The Mo_Sc defect in rock-salt ScSe [Fm-3m, cubic] (1/16 substitution) was studied in PBEsol (remark: doubtful), where its substitution energy E_sub equals 3.7 eV.